At the DFT (LDA) level, ordered Mg0.4Hg0.6Te (I-4m2) (remark: doubtful: it includes the strain energy of another functional's geometry) shows a ΔE_f of -0.4 eV/atom.

According to MACE-MPA-0 (machine-learned potential), Ru5Pt3 (Amm2) has a ΔE_f of 0.1 eV/atom.

At the optB88-vdW level, OsPdBi (F-43m) shows a ΔE_f of 1.1 eV/atom.

At the DFT (LDA) level, AuSn2In (P4/mmm) (remark: doubtful: it includes the strain energy of another functional's geometry) shows a ΔE_f of 0.0 eV/atom.

According to SOGGA11, In3GaSbAs3 (Amm2) has a ΔE_f of -0.1 eV/atom.

According to r²SCAN+D3(BJ), SnZnSe2 (R3m) has a ΔE_f of -0.5 eV/atom.

At the LAK level, ScCuOSe (P4/nmm) (remark: doubtful: it includes the strain energy of another functional's geometry) shows a ΔE_f of -2.0 eV/atom.

According to PET-OMat-S (machine-learned potential), NaAg2InCl6 (R3) has a ΔE_f of -1.1 eV/atom.

At the DFT-PBEsol level, W3IrPt2 (P4/mmm) shows a ΔE_f of -0.2 eV/atom.

At the r²SCAN+SOC level, In4Sb3Se (Pmm2) shows a ΔE_f of -0.2 eV/atom.

According to PET-OMat-S (machine-learned potential), ScIrCoIn (F-43m) has a ΔE_f of -0.4 eV/atom.

According to MS-B86bl, cobalt diboride (Pmmn) has a ΔE_f of -0.1 eV/atom.

According to DFT-PBEsol, BaScB2O6 (R-3) has a ΔE_f of -2.8 eV/atom.

At the optB88-vdW level, LuNbSe4 (C2/c) (remark: doubtful: it includes the strain energy of another functional's geometry) shows a ΔE_f of -1.1 eV/atom.

According to DFT-r2SCAN, ordered Rb1.5K0.5Se (P-4m2) has a ΔE_f of -1.3 eV/atom.

According to DFT-PBEsol, ordered K0.5Li1.5O (Pn-3m) has a ΔE_f of -1.3 eV/atom.